DFT results

ordered Cs0.25K0.75Br (Im-3m), point defect Se_Br, doped with 25% selenium by r²SCAN -> total magnetic moment per cell 1 μB, max. atomic spin moment ms 0.509 μB
ordered Mg0.5Zn0.5O (R-3m), point defect Au_Zn, -1.5% biaxial strain in the (0001) plane (cubic {111}), 25% Au substitution by revPBE+D3(BJ) -> total magnetic moment per cell 1 μB, max. atomic spin moment ms 0.445 μB
ordered Na0.75Li0.25AlO2 (C2), neutral point defect V_Al (site 1 of 3), supercell size: 32 atoms by PBE+D4 -> total magnetic moment per cell 3 μB, max. atomic spin moment ms 0.549 μB
caustic soda (NaOH), point defect P_O in a sheet, doped with 25% phosphorus by r²SCAN -> total magnetic moment per cell 1 μB